Computed values

[rev-vdW-DF2] elementary step SiH(CH3)3* + * → Si(CH3)3* + H* on Ru(0001) (remark: this method missed its lab check; it probably has a faster way to split; the saddle is mainly another motion than the bond's breaking): activation barrier relative to the adsorbed reactant = 0.14 eV, transition-state energy relative to the gas-phase reactant = -0.29 eV
[r2SCAN+rVV10//rev-vdW-DF2] SiH* + * → H* + Si* on Mo(321), with * a surface site (remark: the same calculation in rev-vdW-DF2 missed its lab check): activation barrier relative to the adsorbed reactant = 0.04 eV
[r2SCAN+rVV10//rev-vdW-DF2] reaction Al(N(CH3)2)2(CH3)* → Al(N(CH3)2)(CH3)* + N(CH3)2* on Al-terminated γ-TiAl(110) (remark: the same calculation in rev-vdW-DF2 missed its lab check; the slab's lower magnetic state isn't used): activation barrier relative to the adsorbed reactant = 0.84 eV, transition-state energy relative to the gas-phase reactant = -2.03 eV
[optB88-vdW//rev-vdW-DF2] SiF* + * → F* + Si* on Rh(111), with * a surface site (remark: the same calculation in rev-vdW-DF2 missed its lab check): activation barrier relative to the adsorbed reactant = 1.90 eV
[optB88-vdW//rev-vdW-DF2] reaction Si(CH3)(OC(CH3)(CHC(CH3)(O)))* → acac* + SiCH3* on Co(0001), acac: acetylacetonate (remark: the same calculation in rev-vdW-DF2 missed its lab check): activation barrier relative to the adsorbed reactant = 0.58 eV
[RPBE//rev-vdW-DF2] reaction Ir(MeCp)(cod)* → Ir(cyclo[C(CH2)CHCHCHCH])(cod)* + H* on Ir(111) precovered with 1.2 (MeCp) per nm², 1.61 nm² cell, cod: 1,5-cyclooctadiene (remark: the reactant is unbound in this method, so this means little): activation barrier relative to the adsorbed reactant = 1.03 eV
[optB88-vdW//rev-vdW-DF2] Ni(cyclo[CCHCHCHCH])(CH2CHCH2)* dissociation on Si-terminated NiSi2(111) (forming Ni(CH2CHCH2)* + cyclo[CCHCHCHCH]*) (remark: the same calculation in rev-vdW-DF2 missed its lab check; the barrier may be far too high, as the path may not begin at the reactant's lowest pose): activation barrier relative to the adsorbed reactant = 0.48 eV
[rev-vdW-DF2] the reaction Al(C2H5)I* → Al(C2H5)* + I* on Al-terminated Al3Ti(110) (remark: this method missed its lab check; the top lies below the separated reactants or products): activation barrier relative to the adsorbed reactant = 0.05 eV
[r2SCAN+rVV10//rev-vdW-DF2] the reaction CH3CH(CH2)NC(CH3)NCH(CH3)CH3* → CH3CH(CH3)NC(CH3)N* + CH3CHCH2* on Al/Ni-terminated NiAl(110) (remark: the same calculation in rev-vdW-DF2 missed its lab check): activation barrier relative to the adsorbed reactant = 0.79 eV
[RPBE//rev-vdW-DF2] bond-breaking step that turns adsorbed CHC into adsorbed C2 plus hydrogen adatom on Co/Si-terminated CoSi2(110): activation barrier relative to the adsorbed reactant = 1.30 eV
[optB88-vdW//rev-vdW-DF2] SiHBr_ads → SiH_ads + Br_ads on silicon-terminated NbSi2(10-12) (remark: the same calculation in rev-vdW-DF2 missed its lab check; an earlier saddle may be higher): activation barrier relative to the adsorbed reactant = 0.37 eV
[optB88-vdW//rev-vdW-DF2] scission of surface-bound CH3CH(CH3)NCH(O)CHNCH(CH3)CH3 into surface-bound CH3CH(CH3)NCHCHO and CH3CH(CH3)N on Ni(111) (remark: the same calculation in rev-vdW-DF2 missed its lab check): activation barrier relative to the adsorbed reactant = 0.62 eV
[r2SCAN+rVV10//rev-vdW-DF2] RuF3* → RuF2* + F* step on ruthenium/silicon-terminated CsCl-type RuSi(110) (remark: the same calculation in rev-vdW-DF2 missed its lab check): activation barrier relative to the adsorbed reactant = 0.47 eV
[rev-vdW-DF2] the reaction CH3CH2CH2CH3* → CH3CH2CH2CH2* + H* on N/Ti-terminated TiN(100) (remark: this method missed its lab check): activation barrier relative to the adsorbed reactant = 1.49 eV, transition-state energy relative to the gas-phase reactant = 1.07 eV
[optB88-vdW//rev-vdW-DF2] bond-breaking step that turns adsorbed AlH(CH3)Cl into adsorbed AlH(CH3) plus chlorine adatom on Al/Ir-terminated IrAl(110) (remark: the same calculation in rev-vdW-DF2 missed its lab check; a bond is so stretched that an adsorbate may be little more than its pieces; the top lies below the separated reactants or products): activation barrier relative to the adsorbed reactant = 0.29 eV
[r2SCAN+rVV10//rev-vdW-DF2] SiBrCl* → SiBr* + Cl* on the Si/Ti-terminated C54-TiSi2(131) surface (lattice parameters a < b < c) (remark: the same calculation in rev-vdW-DF2 missed its lab check; the top lies below the separated reactants or products): activation barrier relative to the adsorbed reactant = 0.02 eV
[optB88-vdW//rev-vdW-DF2] elementary step SiCl(CH3)2* + * → Si(CH3)2* + Cl* on W(110) (remark: the same calculation in rev-vdW-DF2 missed its lab check): activation barrier relative to the adsorbed reactant = 0.05 eV
[rev-vdW-DF2] the reaction SiH3Cl* → SiH3* + Cl* on Si-terminated tetragonal MoSi2(112) precovered with 12.1 O per nm², 1.24 nm² cell (remark: this method missed its lab check on clean surfaces' barriers; the surface itself rearranges; the layer has a lower arrangement that the search missed; may include a further rebuilding of the surface): activation barrier relative to the adsorbed reactant = 1.26 eV, reverse reaction barrier with respect to separately adsorbed products = 1.28 eV
[rev-vdW-DF2] bond-breaking step that turns adsorbed CO2 into adsorbed CO plus oxygen adatom on Al/Rh-terminated RhAl(110) (remark: this method missed its lab check): activation barrier relative to the adsorbed reactant = 0.40 eV, transition-state energy relative to the gas-phase reactant = -0.09 eV
[rev-vdW-DF2] the reaction SiF* → F* + Si* on Ni/Si-terminated NiSi(111) (remark: this method missed its lab check; the surface itself rearranges; only an estimate, as no saddle converged): activation barrier relative to the adsorbed reactant = 0.83 eV
[r2SCAN+rVV10//rev-vdW-DF2] dissociation of cyclic CH(SiI3)CHCHCHCH* into (Cp)* + SiI3* on Si-terminated Mo3Si(110) (remark: the same calculation in rev-vdW-DF2 missed its lab check): activation barrier relative to the adsorbed reactant = 0.65 eV, transition-state energy relative to the gas-phase reactant = -1.66 eV
[optB88-vdW//rev-vdW-DF2] SiCl2N(CH3)2* → N(CH3)2* + SiCl2* step on the Si-terminated ZrSi2(021) slab (bulk axes ordered c < a < b) (remark: the same calculation in rev-vdW-DF2 missed its lab check): activation barrier relative to the adsorbed reactant = 0.61 eV
[r2SCAN+rVV10//rev-vdW-DF2] the reaction Ta(NH2)* → Ta(NH)* + H* on N-terminated ε-TaN(10-11) (remark: the same calculation in rev-vdW-DF2 missed its lab check): activation barrier relative to the adsorbed reactant = 1.01 eV